DFT results

P42/nmc tetragonal Hf0.5Zr0.5O2, Al on 6.25% of cation sites, compensating O vacancies on 1.56% of O sites (coherent with the (001) plane of the polar phase at +1% biaxial strain, in its own most stable orientation, one SQS supercell (Hf15Zr15Al2O63)) was studied in HSE06 on r2SCAN+rVV10 geometries (remark: the same calculation in r2SCAN+rVV10 missed its lab check; the tetragonal cell is distorted, and is tetragonal only on average), where its energy relative to the polar Pca21 film equals 3.3 meV per formula unit.

Within LDA, antipolar orthorhombic Pbca ZrO2 with a zinc cation fraction of 3.12% and a compensating oxygen-vacancy concentration of 1.56% of O sites (coherent with the (111) plane of the polar phase at -2% biaxial strain, in its own most stable orientation, one SQS supercell (Zr31ZnO63)) (remark: not checked against measurements) is found to have an energy relative to the polar Pca21 film of -16.5 meV per formula unit.

monoclinic Hf0.5Zr0.5O2, space group P21/c, doped with beryllium (3.12% of cation sites) and containing 1.56% compensating oxygen vacancies (coherent with the (111) plane of the polar phase at -2% biaxial strain, in its own most stable orientation, one SQS supercell (Zr16Hf15BeO63)) was studied in r2SCAN+rVV10 (remark: not checked against measurements; the monoclinic phase is strongly distorted), where its energy relative to the polar Pca21 film equals 0.7 meV per formula unit.

monoclinic (P21/c) ZrO2 with Ba on 6.25% of the cation sites and compensating vacancies on 3.12% of the O sites (clamped to the polar phase's (001) plane at +2% biaxial strain, in its own lowest orientation, one quasi-random Zr30Ba2O62 cell) was studied in r2SCAN+rVV10 (remark: not checked against measurements), where its energy relative to the polar Pca21 film equals -19.9 meV per formula unit.

antipolar orthorhombic Pbca Hf0.5Zr0.5O2 with 1.56% uncompensated O vacancies on the O sites (coherent with the (111) plane of the polar phase at +2% biaxial strain, in its own most stable orientation, one SQS supercell (Hf16Zr16O63)) was studied in r2SCAN+rVV10 (remark: not checked against measurements), where its energy relative to the polar Pca21 film equals -8.6 meV per formula unit.

Within PBEsol, polar orthorhombic (Pca21) ZrO2 with La on 6.25% of the cation sites and compensating vacancies on 1.56% of the O sites (clamped to the polar phase's (001) plane at +1% biaxial strain, in its own lowest orientation, one quasi-random Zr30La2O63 cell) (remark: not checked against measurements) is found to have an energy relative to the polar Pca21 film of -4.9 meV per formula unit.

P42/nmc tetragonal Hf0.5Zr0.5O2, Sr on 3.12% of cation sites, compensating O vacancies on 1.56% of O sites (coherent with the (001) plane of the polar phase at -3% biaxial strain, in its own most stable orientation, one SQS supercell (Zr16Hf15SrO63)) was studied in HSE06 on r2SCAN+rVV10 geometries (remark: the same calculation in r2SCAN+rVV10 missed its lab check), where its energy relative to the polar Pca21 film equals 7.9 meV per formula unit.

Within HSE06 on r2SCAN+rVV10 geometries, antipolar orthorhombic Pbca Hf0.5Zr0.5O2 with a magnesium cation fraction of 3.12% and a compensating oxygen-vacancy concentration of 1.56% of O sites (coherent with the (001) plane of the polar phase at +1% biaxial strain, in its own most stable orientation, one SQS supercell (Zr16Hf15MgO63)) (remark: not checked against measurements) is found to have an energy relative to the polar Pca21 film of -9.0 meV per formula unit.

Within PBEsol, vacancy-compensated N-doped ZrO2 in the antipolar Pbca phase (anion sites 3.12% N, O sites 1.56% vacant) (Zr32O61N2 supercell in its lowest-energy orientation, clamped to the -2% biaxially strained (001) plane of the polar phase) (remark: not checked against measurements) is found to have an energy relative to the polar Pca21 film of -38.9 meV per formula unit.

polar orthorhombic (Pca21) ZrO2 with Er on 6.25% of the cation sites and compensating vacancies on 1.56% of the O sites (clamped to the polar phase's (001) plane at 0% biaxial strain, in its own lowest orientation, one quasi-random Zr30Er2O63 cell) was studied in PBEsol (remark: not checked against measurements), where its energy relative to the polar Pca21 film equals 0.0 meV per formula unit.

polar orthorhombic (Pca21) ZrO2 with Be on 3.12% of the cation sites and compensating vacancies on 1.56% of the O sites (clamped to the polar phase's (001) plane at +2% biaxial strain, in its own lowest orientation, one quasi-random Zr31BeO63 cell) was studied in r2SCAN (remark: not checked against measurements), where its energy relative to the polar Pca21 film equals -3.1 meV per formula unit.

tetragonal P42/nmc Hf0.5Zr0.5O2 with Ce substituting 12.5% of the cations (coherent with the (111) plane of the polar phase at 0% biaxial strain, in its own most stable orientation, one SQS supercell (Hf14Zr14Ce4O64)) was studied in PBEsol (remark: the same calculation in r2SCAN+rVV10 missed its lab check; the tetragonal cell is distorted, and is tetragonal only on average), where its energy relative to the polar Pca21 film equals 25.7 meV per formula unit.

the polar Pca2₁ phase of ZrO2 with 6.25 cat.% Ga and compensating vacancies on 1.56% of O sites (coherent with the (111) plane of the polar phase at +3% biaxial strain, in its own most stable orientation, one SQS supercell (Zr30Ga2O63)) was studied in HSE06 on r2SCAN+rVV10 geometries (remark: not checked against measurements; the polar phase is strongly distorted; the best-oriented polar phase is strongly distorted), where its energy relative to the polar Pca21 film equals 0.0 meV per formula unit.

Within LDA, antipolar orthorhombic Pbca ZrO2 with a lutetium cation fraction of 6.25% and a compensating oxygen-vacancy concentration of 1.56% of O sites (coherent with the (001) plane of the polar phase at +2% biaxial strain, in its own most stable orientation, one SQS supercell (Zr30Lu2O63)) (remark: not checked against measurements) is found to have an energy relative to the polar Pca21 film of -20.9 meV per formula unit.

the polar Pca2₁ phase of Hf0.5Zr0.5O2 with 3.12 cat.% Zn and compensating vacancies on 1.56% of O sites (coherent with the (001) plane of the polar phase at 0% biaxial strain, in its own most stable orientation, one SQS supercell (Zr16Hf15ZnO63)) was studied in HSE06 on r2SCAN+rVV10 geometries (remark: not checked against measurements), where its energy relative to the polar Pca21 film equals 0.0 meV per formula unit.

Within LDA, P42/nmc tetragonal HfO2, Nd on 6.25% of cation sites, compensating O vacancies on 1.56% of O sites (coherent with the (001) plane of the polar phase at 0% biaxial strain, in its own most stable orientation, one SQS supercell (Hf30Nd2O63)) (remark: the same calculation in r2SCAN+rVV10 missed its lab check; the tetragonal cell is distorted, and is tetragonal only on average) is found to have an energy relative to the polar Pca21 film of 53.1 meV per formula unit.

Within r2SCAN+rVV10, the polar Pca2₁ phase of HfO2 with 6.25 cat.% La and compensating vacancies on 1.56% of O sites (coherent with the (111) plane of the polar phase at -3% biaxial strain, in its own most stable orientation, one SQS supercell (Hf30La2O63)) (remark: not checked against measurements) is found to have an energy relative to the polar Pca21 film of -1.4 meV per formula unit.

antipolar orthorhombic Pbca HfO2 with 3.12% uncompensated O vacancies on the O sites (Hf32O62 supercell in its lowest-energy orientation, clamped to the +2% biaxially strained (001) plane of the polar phase) was studied in HSE06 on r2SCAN+rVV10 geometries (remark: not checked against measurements), where its energy relative to the polar Pca21 film equals -13.6 meV per formula unit.

Within HSE06 on r2SCAN+rVV10 geometries, vacancy-compensated N-doped HfO2 in the antipolar Pbca phase (anion sites 3.12% N, O sites 1.56% vacant) (Hf32O61N2 supercell in its lowest-energy orientation, clamped to the -2% biaxially strained (111) plane of the polar phase) (remark: not checked against measurements) is found to have an energy relative to the polar Pca21 film of -11.1 meV per formula unit.

HfO2 (Pbcn, SG 60) with lutetium at 6.25% of cation sites, charge neutrality being kept by oxygen vacancies at 1.56% of oxygen sites (coherent with the (001) plane of the polar phase at -2% biaxial strain, in its own most stable orientation, one SQS supercell (Hf30Lu2O63)) was studied in HSE06 on r2SCAN+rVV10 geometries (remark: not checked against measurements), where its energy relative to the polar Pca21 film equals -12.5 meV per formula unit.

P42/nmc tetragonal Hf0.5Zr0.5O2, Ba on 6.25% of cation sites, compensating O vacancies on 3.12% of O sites (coherent with the (111) plane of the polar phase at -2% biaxial strain, in its own most stable orientation, one SQS supercell (Hf15Zr15Ba2O62)) was studied in HSE06 on r2SCAN+rVV10 geometries (remark: the same calculation in r2SCAN+rVV10 missed its lab check; the tetragonal cell is distorted, and is tetragonal only on average), where its energy relative to the polar Pca21 film equals -36.1 meV per formula unit.

antipolar orthorhombic Pbca HfO2 with a gadolinium cation fraction of 12.5% and a compensating oxygen-vacancy concentration of 3.12% of O sites (coherent with the (111) plane of the polar phase at 0% biaxial strain, in its own most stable orientation, one SQS supercell (Hf28Gd4O62)) was studied in r2SCAN (remark: not checked against measurements), where its energy relative to the polar Pca21 film equals -3.4 meV per formula unit.

antipolar orthorhombic (Pbca) HfO2 with Y on 6.25% of the cation sites and compensating vacancies on 1.56% of the O sites (clamped to the polar phase's (001) plane at 0% biaxial strain, in its own lowest orientation, one quasi-random Hf30Y2O63 cell) was studied in r2SCAN (remark: not checked against measurements), where its energy relative to the polar Pca21 film equals -11.9 meV per formula unit.

Y/Nb co-substituted Pca2₁ HfO2 (Y on 6.25% of cation sites, Nb on 6.25% of cation sites) (coherent with the (001) plane of the polar phase at 0% biaxial strain, in its own most stable orientation, one SQS supercell (Hf28Y2Nb2O64)) was studied in r2SCAN (remark: not checked against measurements), where its energy relative to the polar Pca21 film equals 0.0 meV per formula unit.